crystal & case & method & substitutional energy [eV] \\
\hline
trirutile O$_6$Ta$_2$Zn & Ni dopant on a Zn site (NiZn), 1 out of 4 & GGA-PBEsol & 1.66 \\